DFT results

PET-MAD-S 1.6 (machine-learned potential) gives orthorhombic ZnPtSr2 in Amm2 a volume of 28.1 Å³ per atom.
PBEsol gives a neutral missing Tc atom in cubic TcLiF6 in Fm-3m (supercell of 32 atoms) a density of states within about 0.4 eV of the Fermi level of 1.431 states/eV per atom.
vdW-DF-cx gives 1T-TaS2 in P-3m1 a density of states within about 0.4 eV of the Fermi level of 0.471 states/eV per atom.
r²SCAN-L predicts that orthorhombic PbSnSe2 in Pmc2_1 (remark: doubtful: it includes the strain energy of another functional's geometry) has an energy of mixing from SnSe and PbSe in the Pnma structure of 10.64 meV/atom.